Simulation summary

Σ9(114) Cu with O_Cu at the tight GB site / r²SCAN / excess volume 0.450 Å / specific resistance 0.512 fΩ m²
S-doped Σ5(310) boundary of copper (dopant replacing the host atom at the compressed site, vacancy at the expanded site) / r²SCAN / excess volume 1.48 Å / specific resistance 1.126 fΩ m²
a Σ5(310) grain boundary in Mo with C in hole 1 and O in hole 3 / r²SCAN / excess volume 1.04 Å / specific resistance 1.621 fΩ m²